{"formula": "Ga4NPAs2", "sg": "P3m1, #156", "case": "at 2 GPa", "xc": "TM", "V/N [Å^3/atom]": 18.6}
{"formula": "NbNi2Al3", "sg": "P4/mmm", "xc": "r2SCAN", "incompressibility [GPa]": 169}
{"formula": "Ti2Cu3Al", "sg": "Cmmm", "xc": "r2SCAN", "remark": "without LO-TO splitting", "highest-frequency Γ mode without LO–TO splitting [1/cm]": 326}
{"formula": "LuRu2GaC", "sg": "Cmcm, #63", "xc": "HSE12s", "DOS within ~0.2 eV of EF [states/eV per atom]": 0.359}
{"formula": "HfZrIr2Co2In2", "sg": "P-4m2, #115", "xc": "SevenNet-0 (machine-learned potential)", "incompressibility [GPa]": 174}
{"formula": "AlSiO3", "sg": "P-31m, #162", "case": "uniaxially strained by -1% along [1-100]", "xc": "SevenNet-l3i5+D3(BJ) (machine-learned potential)", "V/N [Å^3/atom]": 11.0}
{"formula": "InGa6As3Sb4", "sg": "R3m, #160", "xc": "r2SCAN", "V/N [Å^3/atom]": 27.1}
{"formula": "NiPtCuAl3", "sg": "Pmm2, #25", "xc": "optB88-vdW", "DOS within ~0.2 eV of EF [states/eV per atom]": 0.437}